DFT results

TiMo2Si2Ge4 (C2) / r²SCAN / average distance between Ge and its 10 nearest neighbours 2.706 Å / average distance between Si and its 10 nearest neighbours 2.699 Å